Calculated properties

* PtZrS2Se2, ultrathin sheet, in-plane uniaxial ε = +3%, ⊥ shortest lattice translation: PBE lattice constant a 3.675 Å, lattice constant b 6.232 Å, mean distance to the nearest neighbour 2.493 Å, height between the outermost atoms 3.266 Å, shortest distance from Zr to its first shell of neighbours 2.509 Å, longest distance from Zr to its first shell of neighbours 2.775 Å
* ZrHfSr2O6 [P4/mcc]: HSE06@PBE theoretical band gap 5.6 eV
* MoNbN2 [P-3m1]: MACE-MPA-0 (machine-learned potential) shear modulus (Hill average) 172.2 GPa, Young's modulus (Hill average) 448.3 GPa, elastic constant C11 572.6 GPa, elastic constant C12 254.2 GPa, elastic constant C13 244.2 GPa, elastic constant C33 796.1 GPa
* Ta2SiS2 [R-3m], -1% (0001) biaxial strain: PBE+D3(BJ) theoretical band gap 0.0 eV